compound; space group; theory; cell volume per atom [Å3/atom]
La3Y3TaNbO14; P1; SevenNet-0 (machine-learned potential); 14.4
Ba4ZrTiSn2O12; I4/mmm; MACE-MPA-0 (machine-learned potential); 14.4